- Si32C16O48H32 model of organosilicate glass (SiCOH) in which one bridge in four is CH2, reaction Si-O + NH3 → Si-NH2 + H-O of one molecule with one Si-O bond, at one 1.62 Å bond picked as typical, with the attacked Si bonded to 4 O, and the leaving O to 2 Si at an angle of 136° to the bond: r2SCAN on r2SCAN+rVV10 geometries (remark: barely checked against measurements; the glass is a bond-switching model; probably about 0.2 eV too low, to judge by coupled cluster on molecules) transition-state energy (relative to the free gas and the empty glass) 2.28 eV, activation barrier (from the molecule's lowest state beside the bond) 2.22 eV
- TiNiAs in Pnma, r2SCAN structure, axes b < a < c: PBEsol + Boltzmann transport with a constant relaxation time (remark: the same calculation in r2SCAN missed its lab check on Hall coefficients for a constant mean free path; a component's sign depends on the scattering that is assumed) ordinary weak-field Hall coefficient at 295 K (negative if electron-like) (field along a) 0.778 ×10⁻¹⁰ m³/C, ordinary weak-field Hall coefficient at 295 K (negative if electron-like) (field along b) -0.860 ×10⁻¹⁰ m³/C, ordinary weak-field Hall coefficient at 295 K (negative if electron-like) (field along c) -0.658 ×10⁻¹⁰ m³/C, ordinary weak-field Hall coefficient at 295 K (negative if electron-like) (averaged over directions) -0.247 ×10⁻¹⁰ m³/C
- CoSi2(111) (bare, Si-Co-Si termination), C atom (bonded to O and 2 C) of intact adsorbed acetylacetone (enol), coverage 0.91 per nm²: PBEsol ΔSCF on r2SCAN+rVV10 geometries (remark: its lab check passed, but had no case like this) core-level C 1s binding energy (from the Fermi level, calibrated to one measured line) 285.80 eV
- solid Zn(C7H9N)2(C5H9OS)2 (C7H9N has SMILES Cc1cncc(C)c1, C5H9OS has SMILES CC(C)(C)C(=O)[S-]), molecular crystal, space group P-1, 2 formula units per primitive cell, an ordered model of a disordered crystal: rev-vdW-DF2 (remark: this method missed its lab check on differences between like compounds; this functional's sublimation energies depend on the pseudopotentials) static sublimation energy (no vibrations) 194.7 kJ/mol, sublimation enthalpy at 298 K (estimated as the static energy minus 2RT) 189.7 kJ/mol, energy to separate the crystal into unrelaxed molecules 218.2 kJ/mol, energy change of a free molecule on relaxing from its shape in the crystal -23.5 kJ/mol
- interstitial O in amorphous InGaZnO4 of low density (5.53 g/cm³), mean over sites, Fermi level at the conduction band minimum, against ½O2: HSE06 (relaxed in HSE06) (remark: a learned potential made the glass; not checked against measurements, and a related check on crystals missed) formation energy (charge 0) 0.96 eV, formation energy (charge -1) 0.13 eV, formation energy (charge -2) -1.25 eV
- amorphous Al2O3 surface with an OH density of 7.2 nm⁻², reaction O-[C3H9Si]* + MoOF4 → O-MoOF3* + [C3H9Si]F at a full inhibitor layer of (dimethylamino)trimethylsilane (bound by SiMe3(NMe2) + H* → SiC3H9* + C2H7N; 2.7 per nm²), 1.11 nm² cell, gas at 10 Pa: transition-state theory on HSE06-D3(BJ)//r2SCAN+rVV10 (remark: not checked against measurements; an unconfirmed saddle; one patch of a glass that a learned potential made; the slab has a lower form; with estimated vibrations) log10 of the net rate per site in s⁻¹, ignoring competing reactions (250 °C) -5.6, log10 of the net rate per site in s⁻¹, ignoring competing reactions (400 °C) -4.6, log10 of the net rate per site in s⁻¹, ignoring competing reactions (550 °C) -4.0
- polycrystalline θ-CuAl2 interconnect line with a 1 nm nonconducting liner, trench twice as deep as wide, 295 K, diffuse walls, grains as long as the conductor is wide: LAK + a Boltzmann-Landauer line model (remark: not checked against measurements; some of the line model's inputs missed their lab checks; the grain boundaries' resistance may not be converged) resistance per length (8 nm wide trench) 3400 Ω/μm, resistance per length (10 nm wide trench) 1610 Ω/μm, resistance per length (15 nm wide trench) 460 Ω/μm, resistance per length (20 nm wide trench) 201 Ω/μm, resistance per length (50 nm wide trench) 18.6 Ω/μm, resistance per length (12 nm wide trench) 905 Ω/μm
- amorphous indium-zinc oxide (1:3 In:Zn), Zn atom (neighbours O at 1.94, 1.96 and 2.03 Å; H at 1.64 Å; nearest metal Zn at 2.79 Å; 1.64 Å from the defect) at an O vacancy holding two H (charge 0; as two H on metals; the missing O was bonded to 2 In and 2 Zn; nearest metals Zn at 1.9 Å, Zn at 2.3 Å, In at 2.4 Å, In at 2.6 Å and Zn at 2.7 Å): r2SCAN ΔSCF (remark: not checked against measurements; a learned potential made the glass; includes a lasting rearrangement of the glass) core-level Zn 2p binding-energy shift (relative to its element's mean in the defect-free film) 0.16 eV
- amorphous In-Ga-Zn oxide (In:Ga:Zn = 1:1:2), O atom (bonded to 1 Ga and 3 Zn; 3.95 Å from the defect) at interstitial H (charge -1; as a hydroxyl; nearest metals Ga at 2.3 Å, Zn at 2.4 Å, Zn at 2.5 Å, Zn at 2.5 Å and In at 3.1 Å): HSE06 on r2SCAN geometries (remark: such values missed their lab check; a learned potential made the glass; it may ionize in a larger cell; metals trap two of the electrons, and in HSE06 such forms are almost never as stable as charge +1) quadrupole coupling C_Q of ¹⁷O 1.30 MHz
- hexafluoroacetylacetone (enol) adsorbed on amorphous SiO2 with 4.1 Si-CH3 per nm², coverage 0.69 per nm², intact: HSE06-D3//r2SCAN+rVV10 (remark: not checked against measurements; one small patch, and a learned potential made the glass; at best metastable, as a reacted form is lower in r2SCAN+rVV10) adsorption energy (negative if bound) -0.55 eV
- bare (110) face of tungsten, reaction SiH2(NEt2)2 → SiH(NEt2)2* + H* (SiH2(NEt2)2 = bis(diethylamino)silane) at a full inhibitor layer of aniline (bound by aniline → C6H6N* + ½ H2; 2.0 per nm²), less one molecule per cell,, 1.48 nm² cell: r2SCAN+rVV10 (remark: not checked against measurements) transition-state energy (relative to the separated reactants) -3.91 eV, activation barrier (from the adsorbed state) 0.18 eV, shift of the transition-state energy by the inhibitor (inhibited less uninhibited surface, each at its best site) 0.04 eV, reaction energy (from the separated reactants to the adsorbed products) -4.08 eV
- amorphous indium-zinc oxide (1:5 In:Zn), O atom (bonded to 1 In and 3 Zn; 3.59 Å from the defect) at an O vacancy holding one H (charge -1; as H on metal; the missing O was bonded to 4 Zn; nearest metals Zn at 1.8 Å, Zn at 1.9 Å, Zn at 2.1 Å, Zn at 2.7 Å and Zn at 3.1 Å): DFT-r2SCAN (remark: not checked against measurements; a learned potential made the glass; it may ionize in a larger cell; metals trap two of the electrons, and in HSE06 such forms are almost never as stable as charge +1; without the cell's charged background, about 0.2 eV higher per unit of positive charge; with the core hole its sign may differ) initial-state O 1s binding-energy shift (relative to its element's mean in the defect-free film) -0.08 eV, initial-state O 1s binding-energy shift (relative to the same atom without the defect) 0.03 eV
- gas-phase reaction RuO4 + SiH3NHSiH3 → RuO3(N(SiH3)2)(OH), second reactant: a molecular model of an imide bridge; surface modeled: silicon nitride: transition-state theory with Eckart tunneling on ωB97M-V//ωB97X-D3(BJ) (remark: not checked against measurements; spin-contaminated; part of the path wasn't followed, so the barrier may be higher) log10 of the rate constant in cm³ molecule⁻¹ s⁻¹ (100 °C, high-pressure limit) -33.9, log10 of the rate constant in cm³ molecule⁻¹ s⁻¹ (200 °C, high-pressure limit) -29.8, log10 of the rate constant in cm³ molecule⁻¹ s⁻¹ (300 °C, high-pressure limit) -27.1, log10 of the rate constant in cm³ molecule⁻¹ s⁻¹ (400 °C, high-pressure limit) -25.2
- Ta(OEt)5 adsorbed on bare Cu(111), coverage 0.67 per nm², intact: rev-vdW-DF2 (remark: the same calculation in r2SCAN+rVV10 missed its lab check; counts from the monomer, though the vapour can be largely dimers) adsorption energy (negative if bound) -1.29 eV
- gas-phase reaction InMe3(OMe2) → InMe3 + Me2O: ωB97M(2)//PBE0-D3(BJ) (remark: this method missed its lab check) bond dissociation enthalpy at 298 K 52.7 kJ/mol
- MoSi2 (moly disilicide) in I4/mmm, no. 139, substitutional O (O_Mo) in the off-centre configuration: RPBE (remark: not checked against measurements) formation energy relative to that of O's most stable site (extreme Mo-rich limit, where a native defect costs no energy) 3.55 eV, formation energy relative to that of O's most stable site (extreme Si-rich limit, where a native defect costs no energy) 0.00 eV, formation energy relative to that of O's most stable site (chemical potentials midway between their two extremes) 0.00 eV